DFT results

- C15 GdFe2 (space group Fd-3m): r2SCAN unscreened plasma energy of free electrons 3.30 eV, lowest plasmon 8.59 eV, sunlight absorbed by an opaque piece 42 %, daylight through a 10 nm film 20 %, mean interband ε2 from 800 to 2500 nm 38